DFT results

Compound  Symmetry  Theory  Remark  Energy of mixing ΔE_mix (reference states: GeN2 and GeP2, both in space group Pa-3) [meV/atom]
rhombohedral Ge4P5N3  No. 146  SCAN+rVV10  doubtful: it includes the strain energy of another functional's geometry  141.1